[r2SCAN] La4Mg3Al (space group Im-3m): density = 4.49 g cm⁻³, decomposition energy (negative if stable) = 22 meV per atom, cohesive energy of the solid = 3.25 eV atom⁻¹, electronic DOS g(EF) = 1.01 per eV per atom
[r2SCAN] B2Co2N3Y3 (space group I4/mmm): density = 4.40 g cm⁻³, cohesive energy of the solid = 5.80 eV atom⁻¹, electronic DOS g(EF) = 0.212 per eV per atom
[r2SCAN] AuScSi (space group P-6m2): density = 8.46 g cm⁻³, decomposition energy (negative if stable) = -57 meV per atom, cohesive energy of the solid = 4.83 eV atom⁻¹, electronic DOS g(EF) = 0.12 per eV per atom
[r2SCAN] Na2Li3(N3)5 (space group C2/m): density = 1.90 g cm⁻³
[r2SCAN] LuO4Ta (space group P2/c): density = 8.18 g cm⁻³, decomposition energy (negative if stable) = 62 meV per atom, cohesive energy of the solid = 7.40 eV atom⁻¹ [experiment: LuO4Ta (phase not stated): density = 9.75 g/cm³]
[r2SCAN+rVV10] Cs2IInO6 (space group R-3m): density = 6.28 g cm⁻³, cohesive energy of the solid = 3.55 eV atom⁻¹
[r2SCAN+rVV10] CsCrCl3 (space group Pm-3m): density = 3.86 g cm⁻³, decomposition energy (negative if stable) = -11 meV per atom, cohesive energy of the solid = 3.58 eV atom⁻¹, electronic DOS g(EF) = 0.18 per eV per atom
[r2SCAN] Zr6Rh2Ag (space group I4/mcm): density = 7.86 g cm⁻³, decomposition energy (negative if stable) = 49 meV per atom, cohesive energy of the solid = 5.70 eV atom⁻¹, electronic DOS g(EF) = 1.03 per eV per atom